Simulation summary

crystal  space group  functional  result
orthorhombic Y3InS6  Cmc21  DFT (r2SCAN)  elastic constant (C44) 25.2 GPa; elastic constant (C55) 25.6 GPa; elastic constant (C66) 22.1 GPa
CeRh2Sn  Amm2  DFT (r2SCAN)  electrons per atom (filled shells, Ce 5d) 2.3; band centre from the Fermi level (filled shells, Ce 5d) -3.39 eV; electrons per atom (filled shells, Ce 4f) 1.1; band centre from the Fermi level (filled shells, Ce 4f) -1.61 eV; electrons per atom (filled shells, Rh 4d) 8.3; band centre from the Fermi level (filled shells, Rh 4d) -2.96 eV
La3Ga5HfO14  P321  DFT (r2SCAN)  quadrupole coupling size (Hf) 1159 MHz; highest NQR line (Hf) 248 MHz
6H-perovskite NaBa3Ir2O9  -  DFT (r2SCAN)  gap slope with pressure 7.0 meV/GPa; computed gap slope with log volume -0.64 eV; computed least direct gap slope with log volume -0.92 eV; log moment slope with log volume 0.19; hydrostatic bulk modulus 91.1 GPa
monoclinic La4CNF2  P2/m  DFT (r2SCAN)  nearest neighbours (La–N) 2.56 Å; nearest neighbours (La–C) 2.58 Å; nearest neighbours (La–F) 2.75 Å
CsSrFeF6  Imma  hybrid DFT (HSE06)  computed band gap 4.87 eV
hexagonal Sc3Ni2RhSn3  P-62m  DFT (r2SCAN)  permittivity at 633 nm (ε1) 14; permittivity at 633 nm (ε2) 26
orthorhombic MnRuAs2  Pmn21  DFT (r2SCAN)  net magnetic moment 0.79 μB/atom